DFT results

With r2SCAN+rVV10, we obtain for a slab of hexagonal wurtzite AlN(0001) in contact on both sides with the Ti-terminated surface of short-circuited TiB<sub>2</sub>(0001) electrodes (8 cation planes thick, AlB2-type TiB2 strained to fit the film, abrupt single-domain model, at the interface that the polarization points toward) (remark: not checked against measurements) a 2D density of Al(film)···Ti(electrode) close contacts of 36.0 per nm², a smallest interatomic separation between film-side Al and electrode-side Ti of 2.88 Å and an average length of interfacial contacts between Al atoms of the film and Ti atoms of the electrode of 2.88 Å. With r2SCAN+rVV10, we obtain for a short-circuited TiN(111)/AlN(0001)/TiN(111) capacitor with a wurtzite film and Ti-terminated electrodes (16 cation planes thick, rock-salt TiN strained to fit the film, abrupt single-domain model, at the interface that the polarization points toward) (remark: not checked against measurements; the film reconstructed here) a 2D density of Al(film)···Ti(electrode) close contacts of 36.0 per nm², a smallest interatomic separation between film-side Al and electrode-side Ti of 2.89 Å and an average length of interfacial contacts between Al atoms of the film and Ti atoms of the electrode of 2.89 Å. Calculations on a shorted capacitor of wurtzite Al0.67Sc0.33N (0001) between TiN(001) electrodes (8 cation planes thick, ordered alloy with zigzag chains of the rarer cation, rock-salt TiN strained to fit the film, abrupt single-domain model, at the interface that the polarization points away from) with r2SCAN+rVV10 (remark: not checked against measurements; the electrode is strained by up to 5.6%) yield a 2D density of Al(film)···Ti(electrode) close contacts of 14.5 per nm², a smallest interatomic separation between film-side Al and electrode-side Ti of 2.96 Å, an average length of interfacial contacts between Al atoms of the film and Ti atoms of the electrode of 3.14 Å, a 2D density of Sc(film)···Ti(electrode) close contacts of 14.5 per nm², a smallest interatomic separation between film-side Sc and electrode-side Ti of 3.02 Å and an average length of interfacial contacts between Sc atoms of the film and Ti atoms of the electrode of 3.37 Å.